Computed values

BaCaMnTe3 (barium calcium manganese telluride) (Cmcm), (1 3 0)-oriented surface, outermost layer Mn, subsurface Ba, from the bulk band edges by HSE06 -> ionisation energy 4.7 eV